Calculated properties

B2GP-PLYP-D3(BJ)//ωB97X-D3(BJ) predicts that the gas-phase dissociative ionization e⁻ + CuCp(PMe3) → CuCp + PMe3⁺ + 2 e⁻ (remark: not checked against measurements) has a thermochemical threshold at 0 K of 10.11 eV.

transition-state theory on rev-vdW-DF2//r2SCAN+rVV10 gives the reaction O-H* + butanal → O-(butanal·H)* on hydroxylated monoclinic ZrO<sub>2</sub> (-111) surface with a bridging OH density of 4.5 nm⁻² (A = 1.33 nm², P = 10 Pa) (remark: this method missed its lab check on sticking probabilities; includes a rearrangement of the surface) a lg(k/s⁻¹) for the reaction starting from the adsorbed state, 250 °C of 6.3.

harmonic transition-state theory on RPBE//rev-vdW-DF2 predicts that the surface reaction N(CH<sub>3</sub>)<sub>2</sub>(ads) + HCOOH(ads) → HN(CH<sub>3</sub>)<sub>2</sub>(ads) + HCOO(ads) on Mo(110) has a log10(k<sub>f</sub>/s⁻¹) at 200 °C, per site at unit coverages of 7.1, a log10(k<sub>f</sub>/s⁻¹) at 300 °C, per site at unit coverages of 8.2, a log10(k<sub>f</sub>/s⁻¹) at 400 °C, per site at unit coverages of 8.9 and a lg(k<sub>rev</sub>/s⁻¹) at 300 °C, site-normalised, unit coverages of 3.3.

r2SCAN+rVV10 on rev-vdW-DF2 geometries gives an ordered monolayer of the phosphonic acid C12H27O3P (R-PO(OH)2 → RPO3H* + ½ H2, R = dodecyl) on bare Cu(100) surface (remark: not checked against measurements; a small difference, which magnifies errors) an incremental reaction energy per added molecule (3.94 → 4.51 nm⁻², negative if exothermic) of -4.2 eV.